Formula & System & Theory & Remark & Common logarithm of the high-pressure limiting rate coefficient in cm³ molecule⁻¹ s⁻¹ at 100 °C & Common logarithm of the high-pressure limiting rate coefficient in cm³ molecule⁻¹ s⁻¹ at 200 °C & Common logarithm of the high-pressure limiting rate coefficient in cm³ molecule⁻¹ s⁻¹ at 300 °C & Common logarithm of the high-pressure limiting rate coefficient in cm³ molecule⁻¹ s⁻¹ at 400 °C \\
\hline
the gas-phase ligand exchange Ga(CH3)3 + TiCl4 → Ga(CH3)2Cl + Ti(CH3)Cl3 & - & transition-state theory with Eckart tunneling on r2SCAN-D4//ωB97X-D3(BJ) & not checked against measurements; a lower saddle may exist & -17.4 & -16.9 & -16.6 & -16.3 \\
the gas-phase reaction Si(CH3)2(N(CH3)2)2 + Si(OCH3)(OSiH3)3 → Si(CH3)2(OCH3)(N(CH3)2) + Si(OSiH3)3(N(CH3)2) & second reactant: a molecular model of a methoxy group; surface modeled: silica & transition-state theory with Eckart tunneling on r2SCAN-D4//ωB97X-D3(BJ) & not checked against measurements; part of the path wasn't followed, so the barrier may be higher & -31.7 & -29.1 & -27.3 & -26.1 \\
reaction of MoO2Cl2 with SiHCl3 to form MoO2(SiCl3)Cl and HCl in the gas phase & - & transition-state theory with Eckart tunneling on r2SCAN-D4//ωB97X-D3(BJ) & not checked against measurements & -37.6 & -32.7 & -29.5 & -27.2 \\
gas-phase formation of Ti(NH2NH)F3 and HF from TiF4 and N2H4 by protonolysis & - & transition-state theory with Eckart tunneling on PW6B95-D3(BJ)//ωB97X-D3(BJ) & the same calculation in ωB97M-V missed its lab check on rates & -19.2 & -18.0 & -17.2 & -16.7 \\